DFT results

A neutral Ti-site vacancy (site 6 of 8) in Ti₂SiGe (Pm) (32 atoms per supercell, pure elements as reference) was studied in DFT-r2SCAN (remark: doubtful: it includes the strain energy of another functional's geometry), where its E_f equals 1.62 eV.
Within PET-OMat-S (machine-learned potential), a neutral As-site vacancy (site 2 of 5) in Ga₂Al₄PAs₅ (P3m1) (36 atoms per supercell, pure elements as reference) is found to have an E_f of 3.02 eV.
A sheet of InGaSeTe (R3m) (3 layers) was studied in SCAN (remark: doubtful), where its ionization potential equals 5.42 eV.
A neutral Cr-on-Si antisite defect in a sheet of CrSiTe₃ (30 atoms per supercell) was studied in DFT-PBE (remark: doubtful), where its ionization potential equals 5.06 eV.